Simulation summary

SnVS$_4$ in P3m1, under biaxial strain of +0.5% in the (0001) plane / PBE+D3(BJ) / ε$_{zz}$ (z normal to the (0001) plane) -0.531 %
WSSe in P-6m2, +1% biaxial strain in the (0001) plane / PBE+D3(BJ) / ε$_{zz}$ (z normal to the (0001) plane) -0.346 %
Co$_4$NbTa in P-6m2, under biaxial strain of -1.6% in the (0001) plane / PBE / ε$_{zz}$ (z normal to the (0001) plane) 1.273 %
Ti$_2$Si$_3$C$_5$ in R3m, under biaxial strain of -1.2% in the (0001) plane / r²SCAN / ε$_{zz}$ (z normal to the (0001) plane) 0.588 %
In$_2$Fe$_3$ in R-3m, under biaxial strain of +1% in the (0001) plane / PBEsol / ε$_{zz}$ (z normal to the (0001) plane) -0.454 %
rhombohedral CsGeCl3 in R3m, +0.75% biaxial strain in the (0001) plane / PBE / ε$_{zz}$ (z normal to the (0001) plane) -0.725 %
NbTaAg$_2$O$_6$ in R3, under biaxial strain of +4.5% in the (0001) plane / PBEsol / ε$_{zz}$ (z normal to the (0001) plane) -4.596 %
ZrHf$_2$S$_3$Se$_3$ in P3m1, under biaxial strain of +0.75% in the (0001) plane / r²SCAN+D3(BJ) / ε$_{zz}$ (z normal to the (0001) plane) -0.386 %
InGaPSb in R3m, -1.5% biaxial strain in the (0001) plane / PBEsol / ε$_{zz}$ (z normal to the (0001) plane) 0.786 %
beta-Ge3N4 in P63/m, -3% biaxial strain in the (0001) plane / PBEsol / ε$_{zz}$ (z normal to the (0001) plane) 1.728 %
Al$_2$Cu$_3$Ni$_2$ in R3m, under biaxial strain of -1% in the (0001) plane / PBEsol (remark: doubtful) / ε$_{zz}$ (z normal to the (0001) plane) 0.683 %
Zr$_2$Hf$_3$N$_5$ in R-3m, under biaxial strain of -0.5% in the (0001) plane / PBE / ε$_{zz}$ (z normal to the (0001) plane) 0.434 %
Al$_2$NP in P3m1, under biaxial strain of -0.5% in the (0001) plane / PBEsol / ε$_{zz}$ (z normal to the (0001) plane) 0.273 %
Zn3S2Se in P3m1, -3% biaxial strain in the (0001) plane / PBEsol / ε$_{zz}$ (z normal to the (0001) plane) 2.001 %
layered α-lithium aluminium oxide, under biaxial strain of +1.5% in the (0001) plane / PBEsol / ε$_{zz}$ (z normal to the (0001) plane) -0.374 %
CuAg$_2$Co$_3$ in P3m1, under biaxial strain of -0.8% in the (0001) plane / PBE / ε$_{zz}$ (z normal to the (0001) plane) 0.619 %